Formula  Symmetry  Functional  Volume per atom [Å³ per atom]
Pt3PdSb8  R-3  MACE-MPA-0 (machine-learned potential)  24
GeSb2Se2Te2  R3m  rev-vdW-DF2  28